At the transition-state theory on optB88-vdW//r²SCAN+rVV10 (no better than guessing on published processes) level, the initial uptake of pentakis(dimethylamido)tantalum after the inhibitor butanethiol (100 Pa; a layer with a one-molecule gap in each cell wherever it stays) on bare copper(111) versus amorphous SiO₂, OH coverage 4.1 nm⁻² (at 10 Pa precursor) (remark: r2SCAN+rVV10 missed its lab check on sticking probabilities; first steps on ideal surfaces, not a film's selectivity; one patch of a glass that a learned potential made; the limits are for a further step that takes 1 s or no time; the slab has a lower form; this approach missed its lab check on selectivity; uptake on Cu(111) is rough) shows a minimum log10 ratio of the uptake rate on Cu(111) to that on SiO₂ at 150 °C of -32.5, a minimum log10 ratio of the uptake rate on Cu(111) to that on SiO₂ at 250 °C of -27.4, a maximum log10 ratio of uptake rates, Cu(111) over SiO₂, at 150 °C (upper bound) of -24.1 and a maximum log10 ratio of uptake rates, Cu(111) over SiO₂, at 250 °C (upper bound) of -20.6.